Calculated properties

BaGaPt (space group P63/mmc), lattice fixed to that of SrPtGa by DFT (r2SCAN) → density of states within about 0.2 eV of the Fermi level 0.593 states/eV per atom, Drude plasma energy (mean over directions) 4.760 eV, Drude plasma energy (in the basal plane) 5.159 eV, Drude plasma energy (along c) 3.839 eV, resistivity times mean free path, ρλ (mean over directions) 14.28 10⁻¹⁶ Ω m², resistivity times mean free path, ρλ (in the basal plane) 13.25 10⁻¹⁶ Ω m²
CN2Nb3Ta3 (space group P3m1) by PET-OMAD-S (machine-learned potential) (remark: without LO-TO splitting) → highest zone-center phonon 648 cm⁻¹